A 2D slab of HfZr₃Se₈ [R3̄m] (3 ML) was studied in r²SCAN+D3(BJ), where its conduction band minimum below the vacuum level equals 5.3 eV.
Rh₂AsSb(001) surface [P2₁/c] (14.4 Å thick) was studied in r²SCAN, where its mean NN distance equals 2.471 angstrom, its distance between the top and bottom atomic planes of the slab equals 14.04 angstrom and its minimum atomic pair distance r_min equals 2.323 angstrom.
MnFe₄Ni(010) surface [Amm2] (8.5 Å thick) was studied in HSE, where its theoretical Eg equals 0.0 eV.
Mg₅Se₄Te(100) surface [I4̄m2] (6.4 Å thick) was studied in r²SCAN, where its theoretical minimum direct band gap equals 2.626 eV.
MoSi2-type OsAl₂(001) surface (8.3 Å thick) was studied in WC, where its theoretical Eg equals 0.0 eV.
Within PET-OMAD-S (machine-learned potential), Mg₅In₆Al [Immm] is found to have a lowest optical-branch frequency at the BZ center (negative for an imaginary mode) of 51.80 1/cm.
Within r²SCAN, MoBiO₄ [Pnc2] is found to have a near-EF spin polarization of 92.29 % and a max. atomic spin moment ms of 0.549 Bohr magnetons.
Within GGA-PBEsol, the (100) surface of Pu2Pd2In [P4/mbm] (7.4 Å film) (remark: not the ground state) is found to have a theoretical Eg of 0.0 eV.